{"formula": "Fe7Co2", "sg": "P-3m1", "xc": "r²SCAN", "magnetic moment [Bohr magnetons per atom]": 2.42}
{"formula": "orthorhombic Mn₃B₄", "sg": "#71", "xc": "r2SCAN-L", "magnetic moment [Bohr magnetons per atom]": 0.82}